DFT results

monoclinic Al2Se3 (Cc), H interstitial (H_{i}), in the growth environment that most promotes this defect
functional: r2SCAN+rVV10 with HSE06 band edges
formation energy with Fermi level in mid gap: 1.50 eV